Relaxed structures from a DFT study of interstitial O at the Lomer edge dislocation in Ge (Fd-3m)

They can include metastable forms and reference structures, such as a clean host or a free molecule. Learned potentials proposed many of the starting structures, and made any amorphous part.

The defect in the dipole's cell (Ge560O), relaxed in r2SCAN:
561
Lattice="19.962 -20.1924 -2.0262 19.9653 20.1924 1.9898 0 0 16.0607" pbc="T T T"
Ge 20.015 -18.037 -0.02
Ge 18.13 -16.557 -0.02
Ge 22.126 -16.596 -0.022
Ge 20.474 -12.276 -0.02
Ge 24.489 -12.282 -0.024
Ge 16.573 -12.21 -0.016
Ge 12.638 -12.094 -0.016
Ge 26.564 -10.866 -0.026
Ge 14.646 -10.768 -0.016
Ge 18.552 -10.789 -0.017
Ge 22.49 -10.829 -0.023
Ge 8.656 -6.76 -0.008
Ge 12.655 -6.763 -0.012
Ge 16.54 -6.593 -0.014
Ge 20.429 -6.47 -0.02
Ge 24.475 -6.472 -0.024
Ge 28.61 -6.374 -0.027
Ge 32.684 -6.338 -0.029
Ge 10.657 -5.466 -0.01
Ge 6.79 -5.255 -0.008
Ge 14.524 -5.255 -0.012
Ge 18.387 -5.043 -0.017
Ge 22.398 -5.034 -0.021
Ge 26.486 -5.023 -0.025
Ge 34.823 -4.961 -0.032
Ge 30.648 -4.827 -0.028
Ge 9.404 -1.306 -0.01
Ge 11.895 -1.305 -0.011
Ge 25.408 -1.054 -0.023
Ge 27.938 -0.989 -0.026
Ge 5.63 -0.816 -0.005
Ge 15.647 -0.801 -0.015
Ge 1.588 -0.741 -0.003
Ge 19.672 -0.672 -0.017
Ge 37.463 -0.693 -0.037
Ge 33.334 -0.575 -0.033
Ge 22.321 -3.503 1.912
Ge 32.301 2.568 1.949
Ge 26.737 3.876 1.948
Ge 19.665 -19.444 1.989
Ge 22.312 -15.163 1.986
Ge 18.327 -15.138 1.987
Ge 20.37 -13.705 1.986
Ge 24.407 -13.748 1.983
Ge 16.487 -13.591 1.985
Ge 10.644 -9.422 1.996
Ge 14.662 -9.422 1.991
Ge 18.566 -9.388 1.99
Ge 22.503 -9.374 1.983
Ge 26.577 -9.369 1.985
Ge 30.623 -9.369 1.984
Ge 8.635 -8.092 1.998
Ge 12.659 -8.097 1.994
Ge 16.591 -7.973 1.99
Ge 20.503 -7.908 1.984
Ge 24.515 -7.938 1.985
Ge 28.607 -7.874 1.989
Ge 10.666 -4.164 1.997
Ge 6.88 -3.894 1.999
Ge 14.452 -3.89 1.995
Ge 18.246 -3.604 1.977
Ge 34.96 -3.501 1.978
Ge 30.706 -3.341 2.021
Ge 8.887 -2.595 1.997
Ge 12.44 -2.59 1.996
Ge 5.197 -2.213 2.003
Ge 16.137 -2.203 1.987
Ge 24.422 -2.177 1.981
Ge 20.136 -2.1 1.964
Ge 37.144 -2.111 1.973
Ge 32.991 -1.993 1.986
Ge 8.261 1.971 2.001
Ge 12.993 1.977 1.996
Ge 4.085 2.112 2.004
Ge 17.134 2.146 2
Ge 36.014 2.213 1.97
Ge 28.728 2.533 1.969
Ge 10.626 3.237 1.999
Ge 6.285 3.491 2.001
Ge 14.947 3.513 1.998
Ge 18.965 3.728 2.039
Ge 34.316 3.88 1.962
Ge 30.51 4.125 1.957
Ge 8.614 7.811 1.999
Ge 12.666 7.818 1.998
Ge 16.731 7.949 2
Ge 20.735 7.968 1.996
Ge 24.652 8.006 1.986
Ge 28.579 8.108 1.981
Ge 10.644 9.313 1.998
Ge 14.667 9.354 1.998
Ge 18.729 9.406 1.995
Ge 22.681 9.425 1.988
Ge 26.583 9.443 1.983
Ge 30.596 9.431 1.979
Ge 24.741 13.598 1.984
Ge 16.832 13.746 1.994
Ge 20.862 13.715 1.989
Ge 22.903 15.146 1.987
Ge 18.92 15.168 1.99
Ge 26.445 -3.687 2.089
Ge 28.415 -2.161 2.068
Ge 21.024 2.348 2.088
Ge 24.902 2.352 2.064
Ge 22.919 3.809 2.063
Ge 23.771 -0.712 3.937
Ge 20.028 -18.036 3.996
Ge 18.148 -16.553 3.996
Ge 22.134 -16.595 3.993
Ge 20.474 -12.276 3.994
Ge 24.487 -12.283 3.991
Ge 16.571 -12.214 3.994
Ge 12.638 -12.101 3.993
Ge 26.563 -10.869 3.992
Ge 14.645 -10.771 3.995
Ge 18.549 -10.791 3.994
Ge 22.488 -10.828 3.991
Ge 8.658 -6.76 4.005
Ge 12.654 -6.767 4.003
Ge 16.54 -6.594 3.995
Ge 24.441 -6.483 4.002
Ge 20.443 -6.446 3.97
Ge 28.621 -6.398 4.027
Ge 32.686 -6.344 4.004
Ge 10.657 -5.466 4.003
Ge 6.792 -5.254 4.007
Ge 14.522 -5.258 4.001
Ge 18.384 -5.036 3.986
Ge 22.4 -4.972 3.95
Ge 34.819 -4.958 3.987
Ge 30.653 -4.842 4.023
Ge 9.406 -1.305 4.004
Ge 11.899 -1.307 4.005
Ge 5.632 -0.816 4.011
Ge 15.663 -0.814 3.996
Ge 1.593 -0.741 4.012
Ge 19.698 -0.728 3.987
Ge 37.475 -0.69 3.98
Ge 27.844 -0.598 3.959
Ge 33.364 -0.558 3.987
Ge 7.862 0.555 4.009
Ge 13.428 0.561 4
Ge 3.75 0.694 4.012
Ge 17.53 0.714 3.993
Ge 21.566 0.78 3.961
Ge 35.591 0.819 3.982
Ge 25.58 0.858 3.971
Ge 29.333 1.297 3.993
Ge 31.824 1.308 3.982
Ge 10.632 4.77 4.008
Ge 6.419 4.951 4.009
Ge 14.835 4.97 4.01
Ge 18.851 5.119 4.046
Ge 26.705 5.25 3.969
Ge 34.435 5.251 3.971
Ge 30.565 5.446 3.966
Ge 8.58 6.296 4.008
Ge 12.68 6.305 4.008
Ge 16.775 6.506 4.024
Ge 20.793 6.576 4.028
Ge 24.719 6.644 3.999
Ge 28.576 6.759 3.978
Ge 32.566 6.753 3.973
Ge 14.685 10.848 4.009
Ge 18.746 10.849 4.005
Ge 22.692 10.818 3.995
Ge 26.593 10.782 3.991
Ge 24.669 12.23 3.992
Ge 12.677 12.348 4.01
Ge 16.746 12.287 4.005
Ge 20.762 12.292 3.998
Ge 19.102 16.601 3.998
Ge 23.087 16.564 3.994
Ge 21.204 18.043 3.995
Ge 26.478 -5.095 4.07
Ge 22.823 5.177 4.059
Ge 19.669 -19.443 6.005
Ge 22.315 -15.162 6.002
Ge 18.335 -15.135 6.005
Ge 20.375 -13.703 6.002
Ge 24.409 -13.749 5.998
Ge 16.503 -13.576 6.011
Ge 10.641 -9.432 6.012
Ge 14.658 -9.428 6.006
Ge 18.566 -9.382 5.997
Ge 22.489 -9.382 6.003
Ge 26.567 -9.369 6.001
Ge 30.624 -9.377 6.01
Ge 8.641 -8.089 6.014
Ge 12.655 -8.104 6.009
Ge 16.587 -7.974 6.003
Ge 20.503 -7.894 5.986
Ge 24.493 -7.945 6.006
Ge 28.606 -7.889 6.022
Ge 10.652 -4.167 6.012
Ge 6.876 -3.893 6.014
Ge 14.431 -3.897 6.01
Ge 18.188 -3.628 6.001
Ge 22.173 -3.592 5.994
Ge 26.286 -3.53 5.996
Ge 34.943 -3.492 5.992
Ge 30.612 -3.259 5.997
Ge 8.88 -2.591 6.012
Ge 12.426 -2.595 6.012
Ge 5.193 -2.212 6.018
Ge 16.108 -2.211 6.005
Ge 20.066 -2.139 5.997
Ge 24.088 -2.111 5.981
Ge 37.137 -2.107 5.987
Ge 28.233 -1.985 5.993
Ge 32.967 -1.976 5.994
Ge 8.267 1.97 6.016
Ge 13.017 1.972 6.009
Ge 4.091 2.111 6.02
Ge 17.186 2.123 6.005
Ge 21.21 2.168 5.993
Ge 25.141 2.238 5.997
Ge 36.039 2.219 5.988
Ge 28.808 2.593 5.997
Ge 32.36 2.597 5.991
Ge 10.638 3.233 6.013
Ge 6.29 3.489 6.016
Ge 14.984 3.499 6.009
Ge 19.092 3.622 6.004
Ge 23.063 3.677 6.002
Ge 26.817 3.918 5.997
Ge 34.362 3.905 5.992
Ge 30.583 4.167 5.992
Ge 8.614 7.81 6.017
Ge 12.667 7.818 6.017
Ge 16.731 7.955 6.028
Ge 20.737 7.981 6.028
Ge 24.666 8.012 6.004
Ge 28.583 8.099 5.987
Ge 10.644 9.312 6.019
Ge 14.665 9.357 6.022
Ge 18.728 9.413 6.021
Ge 22.689 9.428 6.005
Ge 26.594 9.447 6.001
Ge 30.597 9.425 5.988
Ge 24.743 13.601 5.998
Ge 20.863 13.72 6.004
Ge 16.829 13.753 6.01
Ge 22.904 15.148 6.001
Ge 18.919 15.17 6.006
Ge 20.028 -18.036 8.013
Ge 18.148 -16.552 8.012
Ge 22.134 -16.595 8.009
Ge 20.468 -12.278 8.012
Ge 24.484 -12.285 8.006
Ge 16.579 -12.203 8.021
Ge 12.641 -12.098 8.028
Ge 26.558 -10.873 8.004
Ge 14.647 -10.766 8.022
Ge 18.558 -10.774 8.017
Ge 22.48 -10.835 8.009
Ge 8.653 -6.762 8.023
Ge 12.646 -6.769 8.017
Ge 16.525 -6.603 8.015
Ge 20.403 -6.483 8.01
Ge 24.428 -6.468 8.006
Ge 28.565 -6.338 8.003
Ge 32.658 -6.317 8.001
Ge 10.651 -5.467 8.021
Ge 6.789 -5.253 8.022
Ge 14.512 -5.261 8.017
Ge 18.363 -5.047 8.012
Ge 22.347 -5.029 8.009
Ge 26.405 -4.98 8.005
Ge 34.807 -4.952 7.999
Ge 30.606 -4.794 8.002
Ge 9.405 -1.305 8.021
Ge 11.898 -1.306 8.02
Ge 5.632 -0.817 8.026
Ge 15.663 -0.815 8.014
Ge 1.595 -0.741 8.028
Ge 19.699 -0.737 8.012
Ge 23.737 -0.695 8.009
Ge 37.478 -0.689 7.995
Ge 27.817 -0.568 8.006
Ge 33.371 -0.556 7.999
Ge 7.862 0.555 8.024
Ge 13.431 0.559 8.017
Ge 3.751 0.695 8.027
Ge 17.538 0.704 8.013
Ge 21.579 0.763 8.009
Ge 25.593 0.837 8.008
Ge 35.598 0.823 7.996
Ge 29.343 1.305 8.002
Ge 31.835 1.311 8.002
Ge 10.64 4.765 8.02
Ge 6.423 4.949 8.024
Ge 14.855 4.958 8.016
Ge 18.915 5.051 8.012
Ge 22.886 5.087 8.01
Ge 26.733 5.282 8.005
Ge 34.456 5.268 8.002
Ge 30.591 5.47 8.003
Ge 8.585 6.291 8.022
Ge 12.695 6.294 8.017
Ge 16.819 6.465 8.015
Ge 20.844 6.524 8.012
Ge 24.726 6.633 8.006
Ge 28.601 6.781 8.004
Ge 32.588 6.772 8.001
Ge 22.697 10.823 8.008
Ge 26.601 10.788 8.005
Ge 14.68 10.856 8.025
Ge 18.739 10.867 8.016
Ge 24.674 12.233 8.006
Ge 12.673 12.346 8.032
Ge 16.738 12.297 8.018
Ge 20.764 12.296 8.011
Ge 19.096 16.604 8.013
Ge 23.083 16.564 8.01
Ge 21.201 18.045 8.01
Ge 19.665 -19.445 10.02
Ge 22.31 -15.163 10.018
Ge 18.326 -15.137 10.023
Ge 20.368 -13.704 10.021
Ge 24.405 -13.749 10.014
Ge 16.489 -13.586 10.028
Ge 10.644 -9.421 10.03
Ge 14.663 -9.419 10.029
Ge 18.57 -9.377 10.033
Ge 22.49 -9.381 10.013
Ge 26.568 -9.368 10.008
Ge 30.626 -9.379 9.992
Ge 8.634 -8.092 10.031
Ge 12.659 -8.096 10.028
Ge 16.591 -7.968 10.03
Ge 20.507 -7.89 10.036
Ge 24.495 -7.945 10.007
Ge 28.608 -7.89 9.983
Ge 10.653 -4.166 10.028
Ge 6.876 -3.893 10.03
Ge 14.43 -3.898 10.026
Ge 18.188 -3.628 10.024
Ge 22.172 -3.593 10.024
Ge 26.286 -3.53 10.014
Ge 34.942 -3.492 10.006
Ge 30.612 -3.259 10.008
Ge 8.88 -2.591 10.029
Ge 12.426 -2.594 10.028
Ge 5.193 -2.213 10.034
Ge 16.108 -2.211 10.024
Ge 20.065 -2.14 10.027
Ge 24.088 -2.112 10.035
Ge 37.138 -2.108 10.001
Ge 28.234 -1.985 10.018
Ge 32.966 -1.976 10.004
Ge 8.267 1.969 10.031
Ge 13.017 1.972 10.024
Ge 4.091 2.111 10.036
Ge 17.186 2.123 10.02
Ge 21.21 2.167 10.026
Ge 25.141 2.237 10.02
Ge 36.039 2.22 10.005
Ge 28.808 2.593 10.008
Ge 32.36 2.596 10.014
Ge 10.639 3.232 10.028
Ge 6.29 3.489 10.031
Ge 14.984 3.499 10.024
Ge 19.092 3.622 10.022
Ge 23.063 3.677 10.018
Ge 26.817 3.918 10.012
Ge 34.361 3.904 10.01
Ge 30.583 4.166 10.014
Ge 8.612 7.806 10.029
Ge 12.675 7.805 10.023
Ge 16.735 7.95 10.006
Ge 20.738 7.98 9.994
Ge 24.667 8.012 10.008
Ge 28.584 8.1 10.022
Ge 10.654 9.291 10.026
Ge 14.672 9.347 10.015
Ge 18.73 9.411 10.008
Ge 22.69 9.427 10.011
Ge 26.595 9.447 10.01
Ge 30.599 9.427 10.016
Ge 24.74 13.601 10.014
Ge 20.859 13.72 10.019
Ge 16.821 13.757 10.025
Ge 22.9 15.149 10.017
Ge 18.914 15.172 10.02
Ge 26.479 -5.095 11.94
Ge 20.014 -18.037 12.028
Ge 18.129 -16.557 12.029
Ge 22.125 -16.596 12.025
Ge 20.473 -12.275 12.028
Ge 24.486 -12.282 12.021
Ge 16.573 -12.209 12.033
Ge 12.638 -12.093 12.037
Ge 26.562 -10.869 12.017
Ge 14.646 -10.767 12.034
Ge 18.551 -10.788 12.032
Ge 22.488 -10.828 12.024
Ge 8.655 -6.761 12.038
Ge 12.655 -6.763 12.036
Ge 16.542 -6.59 12.039
Ge 24.442 -6.482 12.012
Ge 28.622 -6.399 11.979
Ge 32.689 -6.348 11.996
Ge 10.655 -5.466 12.036
Ge 6.79 -5.254 12.038
Ge 14.523 -5.255 12.037
Ge 18.385 -5.033 12.041
Ge 34.822 -4.962 12.007
Ge 30.654 -4.845 11.979
Ge 9.406 -1.305 12.037
Ge 11.899 -1.306 12.035
Ge 5.632 -0.817 12.041
Ge 15.663 -0.814 12.033
Ge 1.593 -0.741 12.043
Ge 19.697 -0.728 12.038
Ge 37.474 -0.691 12.009
Ge 33.364 -0.558 12.01
Ge 7.861 0.554 12.039
Ge 13.428 0.561 12.034
Ge 3.75 0.694 12.043
Ge 17.529 0.713 12.033
Ge 35.592 0.819 12.01
Ge 25.579 0.857 12.045
Ge 29.333 1.296 12.013
Ge 31.823 1.308 12.022
Ge 10.632 4.767 12.034
Ge 6.418 4.949 12.039
Ge 14.837 4.966 12.026
Ge 18.852 5.117 11.982
Ge 22.824 5.177 11.96
Ge 26.706 5.25 12.041
Ge 34.437 5.255 12.027
Ge 30.566 5.446 12.038
Ge 8.579 6.292 12.036
Ge 12.683 6.298 12.032
Ge 16.778 6.502 12.008
Ge 20.793 6.576 11.995
Ge 24.72 6.644 12.013
Ge 28.577 6.76 12.031
Ge 32.567 6.755 12.027
Ge 14.687 10.844 12.022
Ge 18.746 10.848 12.023
Ge 22.692 10.818 12.02
Ge 26.593 10.782 12.021
Ge 24.669 12.23 12.021
Ge 12.678 12.339 12.019
Ge 16.745 12.285 12.026
Ge 20.761 12.292 12.023
Ge 19.096 16.602 12.029
Ge 23.083 16.563 12.026
Ge 21.201 18.044 12.025
Ge 20.444 -6.444 12.052
Ge 22.401 -4.971 12.069
Ge 23.77 -0.714 12.081
Ge 27.843 -0.598 12.053
Ge 21.566 0.779 12.057
Ge 26.445 -3.687 13.921
Ge 28.415 -2.162 13.943
Ge 21.025 2.346 13.932
Ge 19.657 -19.447 14.034
Ge 22.311 -15.163 14.032
Ge 18.326 -15.138 14.036
Ge 20.369 -13.705 14.033
Ge 24.405 -13.748 14.029
Ge 16.491 -13.585 14.039
Ge 10.642 -9.421 14.043
Ge 14.661 -9.421 14.04
Ge 18.566 -9.387 14.038
Ge 22.503 -9.374 14.032
Ge 26.577 -9.369 14.024
Ge 30.623 -9.369 14.02
Ge 8.633 -8.091 14.045
Ge 12.658 -8.097 14.042
Ge 16.591 -7.972 14.041
Ge 20.504 -7.907 14.038
Ge 24.515 -7.938 14.028
Ge 28.607 -7.874 14.017
Ge 10.665 -4.164 14.043
Ge 6.88 -3.894 14.045
Ge 14.452 -3.888 14.043
Ge 18.246 -3.603 14.049
Ge 34.962 -3.505 14.017
Ge 30.708 -3.342 13.982
Ge 8.886 -2.595 14.044
Ge 12.439 -2.59 14.043
Ge 5.196 -2.214 14.048
Ge 16.137 -2.202 14.044
Ge 24.421 -2.179 14.035
Ge 37.144 -2.113 14.015
Ge 32.992 -1.995 14.01
Ge 8.26 1.97 14.047
Ge 12.993 1.976 14.038
Ge 17.135 2.144 14.028
Ge 36.014 2.213 14.022
Ge 24.901 2.35 13.953
Ge 28.729 2.533 14.036
Ge 10.626 3.235 14.043
Ge 6.284 3.49 14.047
Ge 14.95 3.511 14.038
Ge 18.966 3.726 13.988
Ge 22.919 3.809 13.957
Ge 34.318 3.883 14.036
Ge 30.511 4.126 14.047
Ge 8.613 7.81 14.042
Ge 12.665 7.817 14.037
Ge 16.731 7.948 14.031
Ge 20.735 7.968 14.025
Ge 24.652 8.006 14.027
Ge 28.579 8.109 14.027
Ge 10.643 9.311 14.037
Ge 14.666 9.353 14.035
Ge 18.729 9.405 14.033
Ge 22.681 9.426 14.027
Ge 26.583 9.443 14.029
Ge 30.596 9.432 14.026
Ge 24.741 13.598 14.029
Ge 16.832 13.746 14.035
Ge 20.862 13.715 14.034
Ge 22.902 15.146 14.032
Ge 18.919 15.168 14.034
Ge 22.32 -3.502 14.107
Ge 20.135 -2.099 14.062
Ge 4.084 2.112 14.051
Ge 32.302 2.569 14.055
Ge 26.737 3.875 14.06
O 22.849 0.432 16.043
Ge 13.415 0.567 16.048
Ge 17.498 0.738 16.045
Ge 35.571 0.809 16.026
Ge 24.518 1.14 16.04
Ge 21.213 1.159 16.041
Ge 29.163 1.169 16.033
Ge 31.72 1.235 16.032
Ge 14.831 4.971 16.047
Ge 18.858 5.101 16.043
Ge 22.825 5.132 16.04
Ge 26.702 5.281 16.035
Ge 34.439 5.261 16.03
Ge 30.563 5.46 16.033
Ge 12.677 6.307 16.049
Ge 16.781 6.497 16.046
Ge 20.802 6.557 16.042
Ge 24.698 6.638 16.036
Ge 28.579 6.777 16.035
Ge 32.568 6.759 16.031
Ge 14.684 10.848 16.046
Ge 18.745 10.847 16.044
Ge 22.69 10.815 16.038
Ge 26.592 10.782 16.036
Ge 24.667 12.228 16.037
Ge 12.676 12.347 16.044
Ge 16.745 12.286 16.045
Ge 20.761 12.29 16.041
Ge 19.102 16.599 16.043
Ge 23.086 16.562 16.04
Ge 21.204 18.042 16.04
Ge 7.86 0.554 16.054
Ge 3.747 0.694 16.058
Ge 10.63 4.77 16.051
Ge 6.418 4.951 16.054
Ge 8.579 6.296 16.052
